r²SCAN+SOC gives La₄Au₃Ga intermetallic [Pmm2] an E_f of -0.84 eV atom⁻¹.
SevenNet-l3i5 (machine-learned potential) gives cubic CuF₆Zr [Fm3̄m] an E_f of -2.88 eV atom⁻¹.
PBEsol predicts that BaSrMg₅Hg₅ intermetallic [Pmmm] has an E_f of -0.38 eV atom⁻¹.
SOGGA gives tantalum tungsten germanide (Ta₂WGe₂) [P4/mbm] an E_f of -0.20 eV atom⁻¹.
TPSS gives HfTiP [P-62m] (remark: doubtful: it includes the strain energy of another functional's geometry) an E_f of -1.15 eV atom⁻¹.
r²SCAN gives BaHSe₂V [P4/mmm] (remark: not the ground state) an E_f of -1.16 eV atom⁻¹.
r²SCAN predicts that CoAuCuBi₃ intermetallic [P3̄m1] has an E_f of 0.17 eV atom⁻¹.
r²SCAN predicts that Co₂GeSiTa₂ [Pm] has an E_f of -0.03 eV atom⁻¹.
BLYP predicts that strontium zirconium antimonide (SrZrSb₂) [R3̄m] (remark: doubtful: it includes the strain energy of another functional's geometry) has an E_f of -0.89 eV atom⁻¹.
r²SCAN predicts that MgCdO2 [P4/mmm] has an E_f of -1.99 eV atom⁻¹.
LDA predicts that RbIF [I4/mmm] has an E_f of -2.07 eV atom⁻¹.
PET-OMat-S (machine-learned potential) gives AlAsIn₃P₃ [Amm2] an E_f of -0.29 eV atom⁻¹.
TM gives Ta4Se3S5 [R3m] (remark: doubtful: it includes the strain energy of another functional's geometry) an E_f of -1.01 eV atom⁻¹.
PBEsol predicts that Cd3Zn2STe4 [Cm] has an E_f of -0.43 eV atom⁻¹.
PET-OMAD-S (machine-learned potential) gives As₂B₅PSb₂ [I4̄m2] an E_f of 0.12 eV atom⁻¹.
mBEEF gives CsCl-type neptunium monoarsenide [Pm3̄m] an E_f of -0.31 eV atom⁻¹.